otherwise clean Si(111)-2×2 with adatoms, reaction I* + H* → HI(g) (recombinative desorption) at an adatom and the nearest rest atom (Ge-I and Ge-H), cell cross-section 1.54 nm² parallel to the surface by rev-vdW-DF2//r2SCAN+rVV10 (remark: not checked against measurements) -> reaction energy to the separated products 1.65 eV
gas-phase protolysis TS, WOF₄ + HN(CH₃)₂ ⟶ WO(N(CH₃)₂)F₃ + HF, on the singlet potential energy surface by ωB97X-D3(BJ) -> breaking W–F bond length 2.55 Å, order of the breaking tungsten-fluorine bond from Mayer analysis 0.17, breaking H–N bond length 1.89 Å, order of the breaking hydrogen-nitrogen bond from Mayer analysis 0.07, forming W–N bond length 1.98 Å, forming-bond W-N Mayer BO 1.00